Simulation summary

The reaction O-H* + MgCp2 → O-Mg(C5H5)* + CpH (first ligand exchange) on hydroxylated bixbyite In2O3(111) with 3.4 bridging OH/nm² (1.78 nm² cell) was studied in transition-state theory on r2SCAN+rVV10 (remark: this method missed its lab check on barriers; a higher saddle may lie on the way; a lower path may exist), where its log₁₀ of the first-order rate constant for reaction from the adsorbed state, in s⁻¹, at 100 °C equals -5.2, its log₁₀ of the first-order rate constant for reaction from the adsorbed state, in s⁻¹, at 200 °C equals -1.4, its log₁₀ of the first-order rate constant for reaction from the adsorbed state, in s⁻¹, at 300 °C equals 1.1 and its log₁₀ of the first-order rate constant for reaction from the adsorbed state, in s⁻¹, at 400 °C equals 2.8.
Within harmonic transition-state theory on RPBE//rev-vdW-DF2, SiH3CH3* dissociation into SiH2CH3* and H* on Si-terminated Mo3Si(110) with 11.1 preadsorbed C atoms per nm² (1.35 nm² cell) (remark: the surface itself rearranges; the layer rearranges into a lower form than its reference; the layer has a lower arrangement that the search missed; counts from the reactant's rearranged layer; may include a further rebuilding of the surface) is found to have a log10 kb (s⁻¹ per site, unit coverages) at 300 °C of 1.0.
Within r²SCAN, an O atom (bonded to 3 In; 3.54 Å from the defect) at interstitial H (charge +1; as a hydroxyl; nearest metals In at 2.5 Å, Zn at 2.5 Å, In at 2.6 Å, In at 2.8 Å and In at 3.0 Å) in amorphous In-Ga-Zn-O (In:Ga:Zn = 4:1:1) (remark: such values missed their lab check; a learned potential made the glass) is found to have an oxygen-17 quadrupolar coupling C_Q of 5.60 MHz and an asymmetry parameter of the nuclear quadrupole interaction of 0.21.
Within r2SCAN+rVV10, Mg+Zr co-substituted Al0.75Sc0.25N in the zinc blende structure (cation site fractions: Mg 4.17%, Zr 4.17%) (stress-free, one quasi-random Al32Sc12Zr2Mg2N48 cell) is found to have a cell volume divided by the number of cation sites of 23.22 Å3.